Simulation summary

## Cu$_{2}$PTi [I4$_{1}$/amd, No. 141]
r²SCAN results
density: 6.74 g/cc
E$_{compound}$ − E$_{competing}$ phases: 25 meV/atom
cohesive energy of the solid: 4.59 eV atom⁻¹
DOS at E$_{F}$: 0.49 per eV per atom

## Ag$_{3}$Ge$_{3}$P$_{6}$Sn$_{2}$ [I-43m, No. 217]
r2SCAN+rVV10 results
net spin moment: 0.00 Bohr magnetons per atom

## La8Hf15Ir16Hg [P-4m2], no spin
r²SCAN results
atomic volume: 22.4 Å³ per atom

## Al$_{2}$CO (aluminium monoxycarbide) [P6$_{3}$mc, No. 186], (11-20)-oriented surface
band alignment in G0W0 (on r2SCAN's bands) results
ionization energy (G0W0): 5.72 eV
electron affinity χ at the G_0W_0 level: 2.63 eV

## As$_{8}$Ga$_{9}$N [P1, No. 1], (001)-oriented surface
r²SCAN results
E$_{surf}$: 0.85 J m-2

## Ra2Mg17 [R-3m], interstitial H
r²SCAN results
binding energy for single-H insertion: 0.29 eV
volume occupied by a single inserted H atom: -0.3 Å³
M$_{tot}$(host cell + one H atom) − M$_{tot}$(host cell): 0.00 μ_B

## orthorhombic barium metasilicate
HSE06 results
calculated smallest direct gap: 6.50 eV

## BiHfMg [I4/mmm, No. 139]
r²SCAN results
density: 9.43 g/cc
E$_{compound}$ − E$_{competing}$ phases: 34 meV/atom
cohesive energy of the solid: 3.73 eV atom⁻¹
DOS at E$_{F}$: 0.43 per eV per atom